crystal & space group & system & functional & remark & surface energy [J/m2] \\
\hline
Y8FeGa2 & C2/m & (110) facet, slab thickness = 9.5 Å & WC & doubtful: it includes the strain energy of another functional's geometry & 1.17 \\
RhSn4 & I41/acd & (001) facet, slab thickness = 5.8 Å & WC & doubtful: it includes the strain energy of another functional's geometry & 0.61 \\
Sc4Pd2Ag & R-3m & (0001) facet, slab thickness = 14.8 Å & DFT (PBEsol) & - & 1.11 \\
CoAl & P3m1 & (11-20) facet, slab thickness = 8.0 Å & EAM (force field) & - & 2.43 \\